Calculations on RhNi6O8 in Fm-3m with r2SCAN meta-GGA yield a largest site-resolved magnetic moment of 1.60 μB, a magnetisation μ0M of 0.08 T, a magnitude of the spin polarization at the Fermi level of 99 % and a ferromagnetic stabilization energy relative to the lowest competing magnetic order of -125 meV per magnetic atom.
Calculations on IrRuPb2O7 in Imma with r2SCAN meta-GGA yield a largest site-resolved magnetic moment of 0.80 μB, a magnetisation μ0M of 0.00 T, a magnitude of the spin polarization at the Fermi level of 0.00 % and a ferromagnetic stabilization energy relative to the lowest competing magnetic order of -9 meV per magnetic atom.
Calculations on Nb2Ce3Si3 in P63/mcm with r2SCAN meta-GGA (remark: the magnetic order is undecided) yield a largest site-resolved magnetic moment of 0.51 μB, a magnetisation μ0M of 0.14 T, a magnitude of the spin polarization at the Fermi level of 47 % and a ferromagnetic stabilization energy relative to the lowest competing magnetic order of 0.1 meV per magnetic atom.
With r2SCAN meta-GGA, we obtain for Fe3Pd5 in Cmmm a largest site-resolved magnetic moment of 3.43 μB, a magnetisation μ0M of 1.20 T, a magnitude of the spin polarization at the Fermi level of 56 % and a ferromagnetic stabilization energy relative to the lowest competing magnetic order of 25 meV per magnetic atom.